Computed values

When an O atom (bonded to 2 In, 1 Ga and 1 Zn; 2.86 Å from the defect) at interstitial H (charge -1; as a hydroxyl; nearest metals Zn at 2.5 Å, In at 2.5 Å, Zn at 2.6 Å, Zn at 2.6 Å and In at 2.7 Å) in amorphous oxide with a metal composition of In:Ga:Zn = 1:1:4 is calculated with DFT (r2SCAN) (remark: not checked against measurements; a learned potential made the glass; it may ionize in a larger cell; metals trap two of the electrons, and in HSE06 such forms are almost never as stable as charge +1; includes a lasting rearrangement of the glass; without the cell's charged background, about 0.2 eV higher per unit of positive charge; with the core hole its sign may differ), the initial-state chemical shift of the O 1s binding energy from its mean in the defect-free film is -0.31 eV and the initial-state ΔBE(O 1s) vs. the same atom without the defect is 0.07 eV.